Computed values

A C atom (bonded to O and 2 C, and to O of the surface) of intact adsorbed hexafluoroacetylacetone (enol) on monoclinic HfO₂(001) hydroxylated to 7.6 bridged OH groups/nm² (at a coverage of 0.95/nm²) was studied in HSE06 ΔSCF on r2SCAN+rVV10 geometries (remark: its lab check passed, but had no case like this; at best metastable, as a reacted form is lower), where its EB(C 1s) (adsorbate-free surface E_vac = 0, calibrated to one experimental line) equals 294.32 eV.

Within r2SCAN ΔSCF on r2SCAN+rVV10 geometries, a C atom (in C8H17N2Ni; bonded to H, N and 2 C; C-N 1.47 Å, C-C 1.52 to 1.53 Å) of the adsorbed product of the step O-H* + Ni(iPr-amd)2 → O-Ni(iPr-amd)* + HiPr-amd (iPr-amd = N,N'-diisopropylacetamidinato) on α-cristobalite SiO2(101) with 4.9 single silanols per nm² (coverage 0.61 per nm²) (remark: its lab check passed, but had no case like this; the product may have lower forms) is found to have an EB(C 1s) (adsorbate-free surface E_vac = 0, calibrated to one experimental line) of 291.35 eV.